DFT results

1. CuGaTe2 [No. 156]: PET-OMat-S (machine-learned potential) volume 28.4 Å³ per atom
2. Y3ZrIr8 [No. 8]: hybrid DFT (HSE06) density of states within about 0.4 eV of the Fermi level 0.503 states/eV per atom
3. W5Mo3 [No. 123], (110) facet, 6.7-Å-thick slab: DFT (r2SCAN) mean distance to the nearest neighbour 2.672 Å, distance between the film's outermost nuclei 4.372 Å, shortest distance between two atoms 2.654 Å
4. La5PSe4 [I4/mmm], (110) surface, 9.0 Å film: DFT (r2SCAN) mean distance to the nearest neighbour 2.957 Å, distance between the film's outermost nuclei 6.384 Å, shortest distance between two atoms 2.850 Å
5. AuPS2, neutral S-on-P antisite defect (S_P) in a sheet, periodic cell with 32 atoms: DFT (r2SCAN) net spin moment of the cell 1 μB, largest spin moment on one atom 0.104 μB
6. Co3Ag2Al [C2/m], (100) surface, 4.1 Å film: DFT (r2SCAN) (remark: doubtful: it includes the strain energy of another functional's geometry) surface energy 1.59 J/m²
7. Y2NiAs2 [No. 194]: DFT (PBEsol) density of states within about 0.2 eV of the Fermi level 0.287 states/eV per atom, shear modulus (Hill average) 54.37 GPa, Young's modulus (Hill average) 138.8 GPa, elastic constant C11 182.2 GPa, elastic constant C12 80.33 GPa, elastic constant C13 71.77 GPa
8. orthorhombic CuGeO3 [No. 51], Ge-site B (B_Ge), 1 of 8 replaced: r2SCAN+rVV10 (remark: not the ground state; doubtful: it includes the strain energy of another functional's geometry) substitution energy -0.44 eV